Computed values

Formula & System & Theory & Breaking C-O bond distance at the TS [Å] & abs(ν$_{imag}$) at the TS, rigid slab [cm-1] & q$_{Bader}$(ads) at the TS [e] & Zero-point energy contribution to the forward activation barrier [eV] \\
\hline
elementary step HCHO* → CH$_{2}$* + O* on EtCp-covered Mo(110) (2.3 EtCp nm⁻²) & slab area 1.75 × 10⁻¹⁴ cm² per cell & rev-vdW-DF2 & 1.89 & 501 & -1.31 & -0.06 \\
the reaction CH3O* → CH3* + O* on Al-terminated D023-ZrAl3(110) & - & rev-vdW-DF2 & 2.11 & 428 & -1.41 & -0.14 \\
the reaction CHOH* → CH* + OH* on Ir(100) & - & rev-vdW-DF2 & 1.78 & 370 & -0.42 & -0.05 \\
decomposition of surface-bound HCHO to surface-bound CH$_{2}$ and O on Ru(0001) with 2.0 coadsorbed CH$_{2}$CHCHCH$_{2}$ per nm² & slab area 1.02 × 10⁻¹⁴ cm² per cell & rev-vdW-DF2 & 1.95 & 482 & -0.92 & -0.02 \\
reaction dmap* → CH3CHCH2N(CH3)CH3* + O* on Ni/Si-terminated NiSi(010) (axes b < a < c) & dmap: 1-dimethylamino-2-propoxide & rev-vdW-DF2 & 2.14 & 250 & -1.30 & -0.14 \\
dissociation of adsorbed HCOOH to adsorbed HCO and OH on the Rh(211) surface with CO preadsorbed at a coverage of 9.4 nm⁻² & slab area 1.07 × 10⁻¹⁴ cm² per cell & rev-vdW-DF2 & 1.71 & 351 & -0.19 & -0.10 \\